Crystal, Space group, Case, Functional, Result
Pt3Ag2Cu intermetallic, P-3m1, -2% uniaxial strain along [11-20], EAM (force field), volume per atom 14.5 A^3/atom
W5Ag, Cmmm, -, HISS, calculated band gap 0.00 eV